La2Pt6ZnB [R-3m, no. 166] by r²SCAN -> shear modulus G 54.0 GPa, elastic modulus (E) 145 GPa, transverse contraction ratio 0.34, ρ 13.7 g/cm³, K 150 GPa, Ranganathan–Ostoja-Starzewski anisotropy index 0.54
Zr2Ir2Zn [Immm, no. 71] by r²SCAN -> shear modulus G 41.4 GPa, elastic modulus (E) 115 GPa, transverse contraction ratio 0.39, ρ 11.7 g/cm³, K 180 GPa, Ranganathan–Ostoja-Starzewski anisotropy index 1.5
La6SnGe [P4/mmm] by r²SCAN -> shear modulus G 23.6 GPa, elastic modulus (E) 60.2 GPa, transverse contraction ratio 0.28, ρ 6.94 g/cm³, K 45.0 GPa, Ranganathan–Ostoja-Starzewski anisotropy index 0.39
Zr6RhIn2 [P-62m] by r²SCAN -> shear modulus G 49.5 GPa, elastic modulus (E) 129 GPa, transverse contraction ratio 0.30, ρ 7.37 g/cm³, K 108 GPa, Ranganathan–Ostoja-Starzewski anisotropy index 0.08